{"compound": "amorphous SiO2 with 4.1 OH/nm²", "system": "full inhibitor layer of 3-hexyne (bound by hexyne + H* → C6H11*), surface cell area 1.45 nm², 3.4 molecules nm⁻²", "method": "r2SCAN+rVV10", "remark": "this method missed its lab check on layers' densities and losses; one patch of a glass that a learned potential made; the slab has a lower form; this layer may not form", "mean per-molecule reaction energy (ΔE) [eV]": -1.46}
{"compound": "clean (0001) surface of ruthenium", "system": "full inhibitor layer of pyridine (bound by pyridine → pyridine*), surface cell area 1.57 nm², 2.5 molecules nm⁻²", "method": "optB88-vdW//r2SCAN+rVV10", "remark": "r2SCAN+rVV10 missed its lab check on layers' densities and losses", "mean per-molecule reaction energy (ΔE) [eV]": -1.97, "ΔE for re-adding the most weakly bound molecule to the layer [eV]": -1.80}
{"compound": "bare TiN(100) surface", "system": "full inhibitor layer of butylphosphonic acid (bound by BuPO3H2 → PC4H10O3* + ½ H2), surface cell area 1.78 nm², 5.6 molecules nm⁻²", "method": "rev-vdW-DF2//r2SCAN+rVV10", "remark": "r2SCAN+rVV10 missed its lab check on layers' densities and losses; its electronic state is in doubt", "mean per-molecule reaction energy (ΔE) [eV]": -3.11, "ΔE for re-adding the most weakly bound molecule to the layer [eV]": -3.02}
{"compound": "bare CoSi2(111), ending in a Si-Co-Si trilayer", "system": "full inhibitor layer of butanethiol (bound by BuSH → C4H9S* + H*), 1.10 nm² cell, 3.6 molecules per nm²", "method": "rev-vdW-DF2//r2SCAN+rVV10", "remark": "r2SCAN+rVV10 missed its lab check on layers' densities and losses", "mean per-molecule reaction energy (ΔE) [eV]": -1.87, "ΔE for re-adding the most weakly bound molecule to the layer [eV]": -1.52}
{"compound": "dimerized Si(100)-(2×1) surface saturated with one H atom per dimer atom", "system": "full inhibitor layer of butylphosphonic acid (bound by BuPO3H2 + H* → PC4H10O3* + H2), surface cell area 1.18 nm², 5.1 molecules nm⁻²", "method": "optB88-vdW//r2SCAN+rVV10", "remark": "r2SCAN+rVV10 missed its lab check on layers' densities and losses; this layer may not form", "mean per-molecule reaction energy (ΔE) [eV]": -1.70, "ΔE for re-adding the most weakly bound molecule to the layer [eV]": -1.25}
{"compound": "bare Co(0001)", "system": "full inhibitor layer of butylphosphonic acid (bound by BuPO3H2 → PC4H10O3* + ½ H2), 1.47 nm² cell, 5.4 molecules per nm²", "method": "rev-vdW-DF2//r2SCAN+rVV10", "remark": "r2SCAN+rVV10 missed its lab check on layers' densities and losses", "mean per-molecule reaction energy (ΔE) [eV]": -1.70, "ΔE for re-adding the most weakly bound molecule to the layer [eV]": -1.48}
{"compound": "bare Cu(111)", "system": "full inhibitor layer of FC6H4NH2 (bound by FC6H4NH2 → C6H5NF* + ½ H2), 1.48 nm² cell, 5.4 molecules per nm²", "method": "RPBE//r2SCAN+rVV10", "remark": "r2SCAN+rVV10 missed its lab check on layers' densities and losses; the full layer is unfavourable at 200 °C and 100 Pa", "mean per-molecule reaction energy (ΔE) [eV]": 1.55, "ΔE for re-adding the most weakly bound molecule to the layer [eV]": 2.85}
{"compound": "amorphous TiO2 with 4.1 OH/nm²", "system": "full inhibitor layer of butanethiol (bound by BuSH + OH* → C4H9S* + H2O), surface cell area 1.46 nm², 2.7 molecules nm⁻²", "method": "optB88-vdW//r2SCAN+rVV10", "remark": "r2SCAN+rVV10 missed its lab check on layers' densities and losses; one patch of a glass that a learned potential made; the full layer is unfavourable at 200 °C and 100 Pa", "mean per-molecule reaction energy (ΔE) [eV]": -0.11, "ΔE for re-adding the most weakly bound molecule to the layer [eV]": 0.03}
{"compound": "bare W(110)", "system": "full inhibitor layer of butanoic acid (bound by nPrCOOH → C4H7O* + O* + ½ H2), 1.48 nm² cell, 4.0 molecules per nm²", "method": "rev-vdW-DF2//r2SCAN+rVV10", "remark": "r2SCAN+rVV10 missed its lab check on layers' densities and losses; the first product reacted further", "mean per-molecule reaction energy (ΔE) [eV]": -3.40, "ΔE for re-adding the most weakly bound molecule to the layer [eV]": -2.55}
{"compound": "amorphous HfO2 with 6.7 OH per nm²", "system": "full inhibitor layer of hexanethiol (bound by HexSH + OH* → C6H13S* + H2O), 1.19 nm² cell, 4.2 molecules per nm²", "method": "r2SCAN+rVV10", "remark": "this method missed its lab check on layers' densities and losses; one patch of a glass that a learned potential made; the full layer is unfavourable at 200 °C and 100 Pa", "mean per-molecule reaction energy (ΔE) [eV]": -0.12, "ΔE for re-adding the most weakly bound molecule to the layer [eV]": 0.08}
{"compound": "amorphous Si3N4 with surface densities of 4.3 NH2 and 4.3 NH per nm²", "system": "full inhibitor layer of iodoethane (bound by EtI + H* → C2H5* + HI), surface cell area 1.16 nm², 5.2 molecules nm⁻²", "method": "ωB97M-V//r2SCAN+rVV10", "remark": "r2SCAN+rVV10 missed its lab check on layers' densities and losses; one patch of a glass that a learned potential made; the full layer is unfavourable at 200 °C and 100 Pa; the slab has a lower form; this layer may not form", "mean per-molecule reaction energy (ΔE) [eV]": 0.15, "ΔE for re-adding the most weakly bound molecule to the layer [eV]": 0.30}
{"compound": "clean (110) surface of molybdenum", "system": "full inhibitor layer of (diethylamino)trimethylsilane (bound by SiMe3(NEt2) → C4H10N* + SiC3H9*), surface cell area 1.54 nm², 1.3 molecules nm⁻²", "method": "rev-vdW-DF2//r2SCAN+rVV10", "remark": "r2SCAN+rVV10 missed its lab check on layers' densities and losses", "mean per-molecule reaction energy (ΔE) [eV]": -2.40, "ΔE for re-adding the most weakly bound molecule to the layer [eV]": -2.33}
{"compound": "(2×1)-reconstructed Si0.5Ge0.5(100) with each dimer atom capped by one H", "system": "full inhibitor layer of aniline (bound by aniline → C6H6N* + H*, opening a bond of the surface), surface cell area 1.22 nm², 3.3 molecules nm⁻²", "method": "ωB97M-V//r2SCAN+rVV10", "remark": "r2SCAN+rVV10 missed its lab check on layers' densities and losses; this layer may not form", "mean per-molecule reaction energy (ΔE) [eV]": -0.73, "ΔE for re-adding the most weakly bound molecule to the layer [eV]": -0.63}
{"compound": "hydroxylated monoclinic ZrO2(-111), with 4.5 bridging OH per nm²", "system": "full inhibitor layer of 3-hexyne (bound by hexyne + H* → C6H11*), 1.33 nm² cell, 3.0 molecules per nm²", "method": "optB88-vdW//r2SCAN+rVV10", "remark": "r2SCAN+rVV10 missed its lab check on layers' densities and losses; sensitive to the site; this layer may not form", "mean per-molecule reaction energy (ΔE) [eV]": -1.95, "ΔE for re-adding the most weakly bound molecule to the layer [eV]": -2.03}
{"compound": "amorphous Al2O3 with 7.2 OH per nm²", "system": "full inhibitor layer of bis(dimethylamino)dimethylsilane (bound by SiMe2(NMe2)2 + H* → SiC4H12N* + C2H7N), 1.11 nm² cell, 1.8 molecules per nm²", "method": "ωB97M-V//r2SCAN+rVV10", "remark": "r2SCAN+rVV10 missed its lab check on layers' densities and losses; one patch of a glass that a learned potential made; the full layer is bonded otherwise than a lone molecule; the slab has a lower form", "mean per-molecule reaction energy (ΔE) [eV]": -1.36, "ΔE for re-adding the most weakly bound molecule to the layer [eV]": -1.36}
{"compound": "hexagonal La2O3(0001) surface with a hydroxyl density of 10.0 OH/nm²", "system": "full inhibitor layer of butanethiol (bound by BuSH + OH* → C4H9S* + H2O), surface cell area 1.20 nm², 5.8 molecules nm⁻²", "method": "r2SCAN+rVV10", "remark": "this method missed its lab check on layers' densities and losses; the slab has a lower form", "mean per-molecule reaction energy (ΔE) [eV]": -0.12, "ΔE for re-adding the most weakly bound molecule to the layer [eV]": 0.04}